Computed values

Compound	Space group	System	Theory	Lattice constant a [Å]	Lattice constant c [Å]	Density [g/cm³]	Mean distance to the nearest neighbour [Å]	Shortest distance from O to its first shell of neighbours [Å]	Longest distance from O to its first shell of neighbours [Å]
cerium cadmium mercury oxide (Ce$_2$CdHgO$_6$)	R32	(11$\bar{2}$0)-plane biaxial strain: +2.4%	DFT (PBEsol)	5.901	15.72	7.436	2.180	2.147	2.284